Calculated properties

Crystal & Symmetry & System & Theory & Remark & Formation energy [eV per atom] \\
\hline
InCu₃AuAg & P-3m1 & P-3m1 ordering, 100% unlike pairs & r2SCAN meta-GGA & - & 0.0 \\
Lu₂CaO₄ & Fd-3m & - & DFT (PBEsol) & - & -3.4 \\
Ni₃CoGe₂Si₂ & Amm2 & - & HSE06 hybrid DFT & doubtful: it includes the strain energy of another functional's geometry & -0.3 \\
SnCu₂Sb & P-6m2 & - & HSE06 hybrid DFT & doubtful: it includes the strain energy of another functional's geometry & 0.0 \\
AlGa3P2As2 & R3m & - & PET-OMAD-S (machine-learned potential) & - & -0.4 \\
CdCu₂Sr₂Ge₃ & Amm2 & - & PET-OMAD-S (machine-learned potential) & - & -0.4 \\
Sc₄TeSe₅ & C2 & - & DFT (PBEsol) & - & -1.6 \\
Pt₅Fe & Cmmm & FM state & DFT-LDA & doubtful: it includes the strain energy of another functional's geometry & -0.1 \\
C₃H₁₀Cl₂N₂O₄ & P-1 & - & MACE-MPA-0+D3(BJ) (machine-learned potential) & - & -0.3 \\
Hg₃Zn₃Se₅Te & P3m1 & - & PBEsol+D3 & doubtful: it includes the strain energy of another functional's geometry & -0.3 \\
Ag2CuSn2 & I4mm & - & DFT (PBEsol) & - & 0.0 \\
MgHgTe2 & Amm2 & - & SevenNet-0 (machine-learned potential) & - & -0.5 \\
LiSbS & P2₁/m & - & r²SCAN+rVV10 & - & -0.9 \\
Ga₂In₂Te₃S & Cmcm & - & DFT-LDA & doubtful: it includes the strain energy of another functional's geometry & -0.3 \\
MgBa₅ & P-62m & - & DFT-LDA & doubtful: it includes the strain energy of another functional's geometry & 0.1 \\
Sn₂CdO₂I₂ & C2/m & - & r²SCAN+rVV10 & - & -1.2 \\